DFT results

Compound; Symmetry; Case; Method; Remark; Adsorption energy of atomic hydrogen at the GGA-RPBE level [eV]
NiIn3 intermetallic; Pnma; (001) face; RPBE; relaxed again to a volume 9% larger than its try's; 0.08